PBEsol run on α-cristobalite SiO2(101) with 4.9 single silanols per nm², band of the rock of CH3 bonded to Si (the highest in wavenumber of 3 such; 2 modes per cell) at the reacting site after the step O-H* + SiMe3(OEt) → O-SiMe2(OEt)* + CH4, 1.6 nm² cell (remark: not checked against measurements; the product may have lower forms) finished: infrared intensity (per cell, field normal to the surface) = 29 km/mol